DFT results

Co3 Ni3 Pd1 in I4mm, no. 107 by MACE-MPA-0 (machine-learned potential) => lowest zone-centre optic mode frequency (negative when imaginary) 86.96 cm^-1
Cd1 Pb2 Sn1 Te4 in P4mm, no. 99 by PBEsol => lowest zone-centre optic mode frequency (negative when imaginary) -25.91 cm^-1
Li2CaAg2As2 in R-3m by PBEsol => lowest zone-centre optic mode frequency (negative when imaginary) 60.42 cm^-1
Ca1 In2 Ni2 in I4/mmm, no. 139 by SevenNet-l3i5 (machine-learned potential) => lowest zone-centre optic mode frequency (negative when imaginary) 78.35 cm^-1
Al4 As2 Ga1 Sb3 in Cm, no. 8 by PBEsol => lowest zone-centre optic mode frequency (negative when imaginary) 50.57 cm^-1
Pb4 S1 Sn1 Te4 in Cm, no. 8 by PET-OMAD-S (machine-learned potential) => lowest zone-centre optic mode frequency (negative when imaginary) 24.57 cm^-1
As2 Fr2 Ge1 in Ibam, no. 72 by PET-MAD-S 1.6 (machine-learned potential) => lowest zone-centre optic mode frequency (negative when imaginary) 30.56 cm^-1
MgLaPdSi2 in I-4m2 by PBEsol => lowest zone-centre optic mode frequency (negative when imaginary) 116.2 cm^-1
F3 In1 Li1 in P1̄, no. 2 by PBEsol => lowest zone-centre optic mode frequency (negative when imaginary) 59.38 cm^-1
Nb2PtAl3 in P63/mmc by PET-MAD-S 1.6 (machine-learned potential) => lowest zone-centre optic mode frequency (negative when imaginary) 75.35 cm^-1
At2 Cd1 in R3̄m, no. 166 by rVV10 => lowest zone-centre optic mode frequency (negative when imaginary) 35.36 cm^-1
Cd2 Se2 Te3 Zn3 in Cm, no. 8 by Stillinger-Weber (force field) => lowest zone-centre optic mode frequency (negative when imaginary) 68.12 cm^-1
Al1 Fe2 in I4₁/amd, no. 141 by MEAM (force field) => lowest zone-centre optic mode frequency (negative when imaginary) 73.17 cm^-1
Co1 Mo1 Nb2 in Fm3̄m, no. 225 by r²SCAN => lowest zone-centre optic mode frequency (negative when imaginary) 182.2 cm^-1
Br2 Cs2 I4 Nb1 in C2/m, no. 12 by PET-OMat-S (machine-learned potential) => lowest zone-centre optic mode frequency (negative when imaginary) 14.45 cm^-1
Cr1 Ir4 in I4/m, no. 87 by MACE-MPA-0 (machine-learned potential) => lowest zone-centre optic mode frequency (negative when imaginary) 105.2 cm^-1
Co1 Fe1 Ni4 in Pmm2, no. 25 by MEAM (force field) => lowest zone-centre optic mode frequency (negative when imaginary) 109.4 cm^-1
Pd1 Ta5 W4 in P4/mmm, no. 123 by PBEsol => lowest zone-centre optic mode frequency (negative when imaginary) 41.94 cm^-1
Br6 Cr1 Cs2 Li1 in P3̄m1, no. 164 by SevenNet-0 (machine-learned potential) => lowest zone-centre optic mode frequency (negative when imaginary) 28.16 cm^-1
Hf2 Mo1 Pt1 Si2 in Pmn2₁, no. 31 by PET-MAD-S 1.6 (machine-learned potential) => lowest zone-centre optic mode frequency (negative when imaginary) 92.01 cm^-1
BaSrCrO4 in P21/m by SevenNet-l3i5 (machine-learned potential) => lowest zone-centre optic mode frequency (negative when imaginary) -34.47 cm^-1
Mo2 S1 Se1 Te2 in Cm, no. 8 by PET-MAD-S 1.6+D3(BJ) (machine-learned potential) => lowest zone-centre optic mode frequency (negative when imaginary) 89.80 cm^-1
Al1 Au6 Y1 in C2/m, no. 12 by PBEsol => lowest zone-centre optic mode frequency (negative when imaginary) 52.65 cm^-1
Co1 Pt1 W2 in I4/mmm, no. 139 by EAM (force field) => lowest zone-centre optic mode frequency (negative when imaginary) 95.72 cm^-1
Rh1 Ru1 Ti1 Zn1 in F4̄3m, no. 216 by PET-OMat-S (machine-learned potential) => lowest zone-centre optic mode frequency (negative when imaginary) 170.7 cm^-1
Ga3 Ni1 Ru2 Zr3 in P6̄2m, no. 189 by PBEsol => lowest zone-centre optic mode frequency (negative when imaginary) 114.3 cm^-1
Ag2 Cd1 P2 S6 in C2/c, no. 15 by rVV10 => lowest zone-centre optic mode frequency (negative when imaginary) 19.77 cm^-1
Fe1 Mo1 Ti2 in P4/mmm, no. 123 by PET-OMat-S (machine-learned potential) => lowest zone-centre optic mode frequency (negative when imaginary) 139.5 cm^-1
Bi1 Cu1 Sn1 Te3 in P2₁/m, no. 11 by PET-OMAD-S (machine-learned potential) => lowest zone-centre optic mode frequency (negative when imaginary) 25.47 cm^-1
B6 V2 W1 in P6/mmm, no. 191 by PBEsol => lowest zone-centre optic mode frequency (negative when imaginary) 133.5 cm^-1
TaMo2 in P4/mmm by SevenNet-0 (machine-learned potential) => lowest zone-centre optic mode frequency (negative when imaginary) 57.40 cm^-1
ordered FeGe₀.₅Si₀.₅ in P4/mmm, no. 123 by PET-OMat-S (machine-learned potential) => lowest zone-centre optic mode frequency (negative when imaginary) 128.3 cm^-1